Calculated properties

A surface Mo atom (bonded to H and 10 Mo; level with the adsorbate-free surface's top heavy atom; one of 4 alike) beside reacted SiH2I2 (split into Si (on Mo), 2 × H (on Mo) and 2 × I (on Mo)) on bare Mo(110) surface (coverage 0.89 × 10¹⁴ cm⁻²) was studied in r²SCAN+rVV10 (remark: other products may be lower), where its bond length Mo-H equals 1.93 Å, its shortest bond length Mo-Mo equals 2.63 Å and its longest bond length Mo-Mo equals 3.16 Å.
interstitial F in amorphous In-Ga-Zn-O with an In:Ga:Zn atomic ratio of 2:1:2 (mean over sites, Fermi level at the conduction band minimum, against ½F2) was studied in DFT-r2SCAN (remark: a learned potential made the glass; not checked against measurements), where its formation energy (charge -1) equals -2.93 eV.
Within r²SCAN-D4//ωB97X-D3(BJ), gaseous Ge(OH)3 (name: trihydroxogermanium) (remark: not checked against measurements) is found to have a vertical ionization energy of 8.84 eV, an adiabatic ionization energy of 7.80 eV, a vertical electron affinity of 1.38 eV, an adiabatic electron affinity of 2.34 eV and an anion vertical detachment energy of 3.06 eV.
Within B2GP-PLYP-D3(BJ)//ωB97X-D3(BJ), gaseous OsI3 (name: osmium triiodide) is found to have an electronic energy of the sextet relative to the quartet of 0.44 eV and an electronic energy of the doublet relative to the quartet of 0.49 eV.